Computed values

Task: estimate the DFT-r2SCAN result for Y2Co3NiAs4 (P-4m2).
Answer: maximum ρλ over the transport axes 72.3 ×10⁻¹⁶ Ω m²

Q: What does DFT-r2SCAN give for F5 Fr2 Nb1 O1 (I4mm)?
A: The Nb 4d PDOS per atom integrated over occupied states is 2.4, the DOS-weighted average of E − E_VBM over occupied Nb 4d states is -3.09 eV, the O 2p PDOS per atom integrated over occupied states is 4.7, the DOS-weighted average of E − E_VBM over occupied O 2p states is -0.38 eV, the F 2p PDOS per atom integrated over occupied states is 5.6 and the DOS-weighted average of E − E_VBM over occupied F 2p states is -2.16 eV.

Q: What does DFT-r2SCAN give for Al1 Cu1 Sc2 (Fm-3m)?
A: The average partial charge on scandium by Bader partitioning is 1.43 e, the average partial charge on copper by Bader partitioning is -1.32 e and the average partial charge on aluminum by Bader partitioning is -1.54 e.

Q: What does r2SCAN+rVV10 give for PTeS3 (P21/c)?
A: The hole DOS effective mass is 4.7 m0, the hole effective density of states (Nv) at 300 K is 2.5e+20 per cm³ and the energy separation between the two highest valence bands is 0.00 eV.

Q: What does r2SCAN+rVV10 give for Ca1 Ge1 Sn2 Te4 (P2/m)?
A: The density of states effective mass for electrons is 0.61 m0, the N_c at 300 K is 1.2e+19 per cm³, the energy offset of the second conduction band from the first is 0.00 eV, the hole effective mass is 0.36 m0, the hole DOS effective mass is 0.34 m0 and the hole effective density of states (Nv) at 300 K is 4.9e+18 per cm³.

Task: estimate the DFT-r2SCAN result for Ni6 Y1 Zn6 (Immm).
Answer: volume per atom 13.1 A^3/atom

Task: estimate the DFT-r2SCAN result for Bi6 Ge1 Zr10 (P-31m).
Answer: volume-normalized absorption cross section of a small nanosphere in water (400–700 nm) 15 μm²/μm³ and volume-normalized absorption cross section of a small nanosphere in water (700–1350 nm) 5.0 μm²/μm³

Task: estimate the DFT-r2SCAN result for Ca(N3)2 (calcium azide) (Fddd).
Answer: energy separation between the two highest valence bands 0.00 eV